At the r2SCAN+rVV10 level, W3Sb (Pm-3n) shows a formation energy per atom of 0.51 eV/atom.